r²SCAN+rVV10 predicts that RP-structured Ba3Sn2O7 (unstressed I4/mmm phase, ideal Ruddlesden-Popper setting with a ≤ b) has a lattice constant a of 4.135 Å, a b-axis lattice constant of 4.135 Å, a unit cell parameter c of 21.506 Å and a volume per formula unit of 183.89 Å³.
DD-PBE0 predicts that self-trapped holes (a peroxide at charge +2) in amorphous In-Zn oxide (In:Zn = 1:5) (on atoms within a few Å of an O site at the top of the valence band, originally bonded to Zn at 1.88 Å, Zn at 2.01 Å, Zn at 2.06 Å, Zn at 2.09 Å) (remark: a learned potential made the glass; not checked against measurements, and a related check on crystals missed; a single hole may be bound too weakly; one site in one model) has a (2+/+) thermodynamic transition level below the conduction band edge of 1.08 eV, a (+/0) thermodynamic transition level below the conduction band edge of 1.84 eV, a (2+/+) thermodynamic transition level above the valence band edge of 1.61 eV and a (+/0) thermodynamic transition level above the valence band edge of 0.85 eV.
r²SCAN+rVV10 gives polar orthorhombic (Pca21) HfO2 with Ce on 6.25% of the cation sites ((111) film, biaxial strain ε = +3%, one quasi-random cation arrangement in a Hf30Ce2O64 cell) (remark: not checked against measurements) an average clamped static dielectric constant of 26.9, a low-frequency dielectric constant along the growth direction at constant strain of 24.5, a mean high-frequency relative permittivity of 4.85, an ε11^S (static, a = long axis) of 21.5, a static dielectric constant along b at fixed strain of 29.2 and a static dielectric tensor component ε33 at fixed strain, with 3 along the polar axis c of 29.9.
r²SCAN+rVV10//PBE0-D3(BJ) gives the gas-phase reaction Al(N(CH3)2)2(MeCp) → AlH(N(CH3)2)2 + cyclo[C(CH2)CHCHCHCH] (remark: not checked against measurements) a ΔrH(298 K) of 179.7 kJ mol⁻¹.
optB88-vdW//rev-vdW-DF2 predicts that the reaction AlBr* + H* → Al* + HBr* on Al-terminated Al3Ta(110) (remark: this method puts whole depositions too far uphill; the surface itself rearranges) has a reaction energy for separately adsorbed reactants and products of 1.14 eV.
PBEsol gives an individual W ad-atom on W(110) whose topmost layer has one in four atoms replaced by Ni (remark: not checked against measurements; the added element's arrangement is assumed) a surface migration energy by the hopping mechanism, easiest direction of 1.539 eV and a surface exchange barrier of 1.458 eV.
B3LYP-D4/C-PCM predicts that the third transition state in the aqueous cleavage of the Si-O bond of Si(OH)3-OSi(OH)3 (a cluster model of SiO2) by water (helped by H2SO4) (3 further explicit waters, etchant at 1 mol/L, its parts already together, associative path; at this point: Si-O breaks and H transfer) has a Si(central)–O(leaving) bond length of 2.254 Å and an imaginary-mode frequency νi (magnitude) of 146 cm^-1.
scalar-relativistic Hartree-Fock gives a free pair of neutral aluminum and krypton atoms (zero of energy at infinitely separated atoms, lowest electronic state obtained) (remark: not checked against measurements) a potential energy of interaction with the atoms 1.8 Å apart of 6.452 eV, a potential energy of interaction with the atoms 2 Å apart of 3.554 eV, a potential energy of interaction with the atoms 2.2 Å apart of 2.072 eV, a potential energy of interaction with the atoms 2.4 Å apart of 1.259 eV, a potential energy of interaction with the atoms 2.6 Å apart of 0.781 eV and a potential energy of interaction with the atoms 2.8 Å apart of 0.486 eV.
PBEsol predicts that In-doped tetragonal (P42/nmc) ZrO2 with In on 6.25% of cation sites and compensating vacancies on 1.56% of O sites (unstressed, disorder represented by a single Zr30In2O63 quasirandom cell) (remark: not checked against measurements) has a shortest lattice parameter of the pseudocubic cell of 5.075 Å, an intermediate pseudo-cubic cell parameter of 5.077 Å and a largest pseudocubic lattice parameter of 5.176 Å.
PBE0-D3(BJ)//ωB97X-D3(BJ) predicts that the gas-phase ion-pair formation e⁻ + Fe(CO)4(NCMe) → Fe(CO)4⁻ + MeCN⁺ + e⁻ (NCMe: acetonitrile) (remark: not checked against measurements; the double hybrid and the other functionals disagree) has a 0 K thermochemical limit for the reaction of 10.53 eV.
r²SCAN-D4//ωB97X-D3(BJ) gives gaseous AsH2(tBu) (name: (tert-butyl)arsine) an adiabatic IP of 8.39 eV.
r²SCAN+rVV10 predicts that aluminum-doped HfO2 in the polar Pca2_1 phase, Al on 6.25% of cation sites with compensating V_O on 1.56% of O sites (Hf30Al2O63 SQS (one configuration), (111) film strained biaxially by +2%, collective polarization reversal, anions crossing the cation planes, Pbcm-mediated) (remark: not checked against measurements) has a polarization switching barrier of 177.6 meV per formula unit, an energy of the switched state relative to the initial state, with the dopant sites unchanged of 17.2 meV per formula unit, a spontaneous polarisation along c, taken as half the switched charge of 79.9 μC cm⁻² and a Ps along the film normal of 45.5 μC cm⁻².
ωB97M-V/SMD//B3LYP-D4 gives the aqueous oxidation of the Si-Si bond of SiH2(OH)-SiH2PH2 (a cluster model of phosphorus-doped silicon) by peracetic acid (3 further explicit waters, etchant at 1 mol/L, multistep oxidation) (remark: this method missed its lab check; the change with temperature is unreliable) a Gibbs energy of activation at 80 °C taken as the largest increase from the reactants or any preceding minimum of 95.1 kJ mol⁻¹ and a log10 of the reaction rate per bond in 1/s from the Eyring equation at 80 °C with 1 M etchant of -1.2.
LAK on r²SCAN geometries predicts that an In atom (neighbours O at 2.12, 2.14, 2.17, 2.19, 2.25 and 2.36 Å; nearest metal Zn at 3.02 Å; 3.52 Å from the defect) at interstitial H (charge 0; as H on metal; nearest metals Zn at 1.7 Å, Zn at 1.9 Å, In at 2.7 Å, Ga at 3.1 Å and In at 3.3 Å) in a-InGaZnO (In:Ga:Zn = 3:1:2) (remark: a learned potential made the glass; the structure isn't a minimum in HSE06; this form is never the stable one in HSE06) has a s-like net spin within the atom's PAW radius of -0.001 electrons, a p-projected spin density integrated over the atomic PAW sphere of -0.001 electrons and an on-site d spin population (PAW sphere) of 0.000 electrons.
r2SCAN gives an O atom (bonded to 2 In and 1 Ga; to 3 In and 1 Ga without the defect; 3.08 Å from the defect) at an O vacancy holding one H (charge -1; as H on metal; the missing O was bonded to 4 In; nearest metals Ga at 1.6 Å, In at 2.2 Å, In at 2.3 Å, In at 2.6 Å and In at 3.7 Å) in In-Ga-O in the amorphous phase (In:Ga at. ratio 3:1) (remark: not checked against measurements; a learned potential made the glass; it may ionize in a larger cell; metals trap two of the electrons, and in HSE06 such forms are almost never as stable as charge +1; without the cell's charged background, about 0.2 eV higher per unit of positive charge; with the core hole its sign may differ) an O 1s binding energy shift in the initial-state approximation, relative to the O mean in the pristine film of -0.42 eV and an initial-state O 1s core-level shift (CLS) from the same atom's binding energy in the pristine structure of -0.15 eV.
r²SCAN+rVV10 predicts that SiMe3Cl adsorbed on GaN(0001), with OH on three in four of the top Ga atoms and H2O on the rest (molecular adsorption, coverage 0.95 nm⁻²) (remark: the slab has an unscreened polarization field; the surface is metastable, as it has a lower form; at best metastable, as a reacted form is lower in r2SCAN+rVV10) has a shortest O-H···Cl hydrogen bond length, from surface H to acceptor Cl of 2.57 Å and a largest Δr(Si–Cl) upon adsorption of 0.019 Å.